Calculated properties

compound  space group  case  theory  mean atomic volume [Å^3/atom]
Hf$_2$AuAl$_3$  R$\bar{3}$m  under biaxial strain of -1.2% in the (11$\bar{2}$0) plane  LDA  16.4
K$_2$TaNbO$_6$  Fm$\bar{3}$m  at 5 GPa  PBEsol  12.4